Calculated properties

Crystal; Space group; Case; Functional; Remark; Result
LaNiAuTl4; Pnma, orthorhombic; -; PBE; -; E_form -0.17 eV per atom
GaSe; -; sheet; r2SCAN; -; E_vac − E_VBM 6.07 eV
PtPd2Ni3Si3; Amm2, orthorhombic; -0.8% equibiaxial strain in (010); PBE; -; average volume per atom 12.7 Å3/atom
NbPbPCl; -; sheet; PBE; -; "avg. NN distance rNN 2.560 angstrom; thickness excluding van der Waals radii 5.943 angstrom; unit-cell parameter a 3.359 angstrom; ⟨dNN⟩ (Nb site, 6-fold coordination) 2.525 angstrom"
Cd4S3Se; R3m, rhombohedral; -; PET-OMat-S+D3(BJ) (machine-learned potential); -; average volume per atom 26.0 Å3/atom
CdZn3Te4; P3m1; +0.5% uniaxial strain along [0001]; PBE0; -; theoretical energy gap 2.31 eV
FeMn2CSn; P4/mmm, tetragonal; uniaxially strained by +3% along [100], zero transverse strain; PBEsol; -; "N(E) within ~0.2 eV of EF 0.879 states/eV per atom; near-EF spin polarization -21.69 %; largest local spin magnetic moment μ_spin 1.725 μ_B"
Ir2Si; P63/mmc, hexagonal; -; LDA; without LO-TO splitting; highest optical phonon frequency at Γ 372 cm-1